Simulation summary

## Pd7P3 (R-3)
r²SCAN results
interband ε2 (3 eV): 9.8
interband ε2 (5 eV): 7.8

## Sc(OH)Br2·5H2O (P-1)
r²SCAN results
r2SCAN gap without the coupling: 4.66 eV

## Ni2PdGe2 (Pm)
r²SCAN results
absorption of a small sphere in water (400 to 700 nm): 17 μm²/μm³
absorption of a small sphere in water (700 to 1350 nm): 5.1 μm²/μm³

## ThCu5In (Pnma)
r²SCAN results
electrons per atom (filled shells, In 5s): 1.2
band centre from the Fermi level (filled shells, In 5s): -6.13 eV
electrons per atom (filled shells, In 5p): 2.7
band centre from the Fermi level (filled shells, In 5p): -2.79 eV